First-principles data

At the r2SCAN+SOC level, IrCuZnAl (I-4m2) (on the lattice of IrCuZnGa) shows a DOS near E_F (about ±0.2 eV) of 0.296 states/eV per atom and a Fermi-surface average of v_F of 7.202 10⁵ m/s. At the HSEsol+SOC level, HfPt₂Zn (#123) shows a DOS near E_F (about ±0.2 eV) of 0.293 states/eV per atom. According to DFT (PBEsol), Sr₃InO (#221) ((001) biaxial strain, ε = +1%) has a DOS near E_F (about ±0.2 eV) of 0.960 states/eV per atom, a Drude plasma energy ħω_p averaged over directions of 2.834 eV, a ħω_p,ab of 2.772 eV, an ω_p ∥ c of 2.955 eV, a ⟨ρλ⟩ (orientational average) of 22.14 10⁻¹⁶ Ω m² and an in-plane ρ_0 × λ (⊥ c) of 23.98 10⁻¹⁶ Ω m². At the DFT-LDA level, CV₂ (#164) (+1.2% uniaxial strain parallel to [112̄0]) (remark: doubtful: the cells may differ in a second way, such as a distortion that only some of them made, so their differences needn't come from the stated change) shows a DOS near E_F (about ±0.2 eV) of 0.494 states/eV per atom, a Fermi-surface average of v_F of 3.642 10⁵ m/s, a strain energy E_s of -6.876 meV/atom and a uniaxial tensile stress (negative in compression) of -1.887 GPa. At the DFT (PBEsol) level, TiNb₂Mn (#71) shows a DOS near E_F (about ±0.2 eV) of 0.878 states/eV per atom, a Fermi-surface average of v_F of 3.756 10⁵ m/s, a Voigt–Reuss–Hill shear modulus of 61.85 GPa, an E_Hill of 166.8 GPa, a Poisson's ratio ν_H in the Hill approximation of 0.349 and a longitudinal sound velocity v_l (polycrystalline) of 5.832 km s⁻¹. At the DFT-LDA level, Sc₄Sb₂AsTe (#65) (in the Sc₄Bi₂AsTe lattice) shows a DOS near E_F (about ±0.2 eV) of 0.376 states/eV per atom. At the DFT (PBEsol) level, HgMn₃SeTe₃ (#156) (in the HgZn₃SeTe₃ lattice) shows a DOS near E_F (about ±0.2 eV) of 0.520 states/eV per atom, a DOS spin polarization near E_F of -50.02 % and a max. atomic spin moment m_s of 4.309 μ_B. According to DFT (PBEsol), Lu₄SnC₂Sb (#187) has a DOS near E_F (about ±0.2 eV) of 0.329 states/eV per atom. At the DFT (PBEsol) level, VCu3 (Pm-3m) shows a DOS near E_F (about ±0.2 eV) of 0.666 states/eV per atom, a Fermi-surface average of v_F of 3.540 10⁵ m/s, a DOS spin polarization near E_F of -13.52 % and a max. atomic spin moment m_s of 2.084 μ_B. According to HSE06 hybrid DFT, CsZn₄P₂As (#123) (in the CsCd₄P₂As lattice) has a DOS near E_F (about ±0.2 eV) of 0.104 states/eV per atom. At the r2SCAN meta-GGA level, Cr₂Ir (#63) ([100]–[010] shear strain: +2.25%) shows a DOS near E_F (about ±0.2 eV) of 1.029 states/eV per atom, a strain energy E_s of 2.788 meV/atom and a τ_shear of 3.191 GPa. According to r2SCAN meta-GGA, TiNi (#129) has a DOS near E_F (about ±0.2 eV) of 1.210 states/eV per atom and a Fermi-surface average of v_F of 1.996 10⁵ m/s. According to SOGGA, Hf₂OS (#194) (in the Hf₂CS lattice) has a DOS near E_F (about ±0.2 eV) of 0.761 states/eV per atom. At the r2SCAN meta-GGA level, Zr₄AsC₂S (#187) (in the Zr₄AsN₂S lattice) shows a DOS near E_F (about ±0.2 eV) of 0.380 states/eV per atom. According to HISS, SrAgO₂ (#123) (-0.8% uniaxial strain parallel to [001]) has a DOS near E_F (about ±0.2 eV) of 0.123 states/eV per atom, a strain energy E_s of 0.461 meV/atom and a uniaxial tensile stress (negative in compression) of -1.193 GPa. According to PBEsol+SOC, inverse Heusler Mn₂RuSn (#216) has a DOS near E_F (about ±0.2 eV) of 1.082 states/eV per atom, a max. atomic spin moment m_s of 3.402 μ_B and a maximum absolute m_orb over all atomic sites of 0.034 μ_B.